DFT results

Q: What does PET-OMat-S (machine-learned potential) give for intermetallic Au4Ag3CdIn (P-1) (ordered P-1 structure with 100% unlike-atom pairs)?
A: The bulk modulus B0 is 102 GPa.

Task: estimate the r²SCAN result for intermetallic Cr2FePt9 (P4/mmm).
Answer: bulk modulus B0 244 GPa

Task: estimate the PET-MAD-S 1.6 (machine-learned potential) result for BeSiN2 (Pca21).
Answer: bulk modulus B0 176 GPa

Q: What does r2SCAN+rVV10 give for MoSeTe (C2/m)?
A: The bulk modulus B0 is 39 GPa.

Q: What does PBEsol give for LiLuNiSi (lithium lutetium nickel silicide) (F-43m) (fixed LiScNiSi cell)?
A: The bulk modulus B0 is 154 GPa.

Task: estimate the PET-MAD-S 1.6 (machine-learned potential) result for CaLaSe2 (calcium lanthanum selenide) (P4/mmm).
Answer: bulk modulus B0 65 GPa

Q: What does PET-OMat-S (machine-learned potential) give for Hf4GaC2Te (P-6m2)?
A: The bulk modulus B0 is 135 GPa.

Q: What does PBEsol give for intermetallic Fe3Au8 (C2/m)?
A: The bulk modulus B0 is 171 GPa.

Q: What does MACE-MPA-0 (machine-learned potential) give for ZrNbSiGe (Pmmm)?
A: The bulk modulus B0 is 139 GPa.

Q: What does PBEsol give for Ta6GeSb (Pm-3)?
A: The bulk modulus B0 is 203 GPa.

Q: What does r²SCAN give for lead tetragermanate (C2)?
A: The bulk modulus B0 is 119 GPa.

Task: estimate the PET-MAD-S 1.6 (machine-learned potential) result for intermetallic TiIrRhIn (I-4m2).
Answer: bulk modulus B0 198 GPa